DFT results

a-SiO2 (4.1 F/nm²), O atom (in C3H6O; bonded to C, and to Si of the surface) of reacted acetone (inserted into a surface Si-O bond), coverage 0.69 per nm² by r2SCAN ΔSCF on r2SCAN+rVV10 geometries (remark: its lab check passed, but had no case like this; one small patch, and a learned potential made the glass; the surface is metastable, as it has a lower form; other products may be lower) -> O 1s binding energy (referenced to the vacuum level of the adsorbate-free surface, calibrated to one measured line) 538.25 eV, O 1s CLS relative to the substrate component -0.55 eV, initial-state part of BE(O 1s) − BE(substrate O 1s) -0.30 eV, core-hole screening contribution to the O 1s BE shift relative to the substrate signal -0.25 eV
a-HfO2 with OH coverage of 6.7 nm⁻², surface O atom (bonded to H and Hf, and to Zr of the adsorbate; donating an H bond to O; level with the adsorbate-free surface's top heavy atom) beside intact adsorbed ZrCp(NMe2)3, coverage 0.84 per nm² by HSE06 ΔSCF on r2SCAN+rVV10 geometries (remark: its lab check passed, but had no case like this; one small patch, and a learned potential made the glass; a bond of the surface opens) -> O 1s binding energy (referenced to the vacuum level of the adsorbate-free surface, calibrated to one measured line) 535.35 eV, O 1s CLS relative to the substrate component 1.00 eV
a-Al2O3 with OH coverage of 7.2 nm⁻², surface O atom (bonded to H and 2 Al; donating an H bond to O; 2.5 Å below the adsorbate-free surface's top heavy atom) beside intact adsorbed BH3, coverage 0.90 per nm² by r2SCAN ΔSCF on r2SCAN+rVV10 geometries (remark: its lab check passed, but had no case like this; one small patch, and a learned potential made the glass; the surface is metastable, as it has a lower form; a bond of the surface opens) -> O 1s binding energy (referenced to the vacuum level of the adsorbate-free surface, calibrated to one measured line) 538.07 eV, O 1s CLS relative to the substrate component 2.04 eV, initial-state part of BE(O 1s) − BE(substrate O 1s) 1.44 eV, core-hole screening contribution to the O 1s BE shift relative to the substrate signal 0.60 eV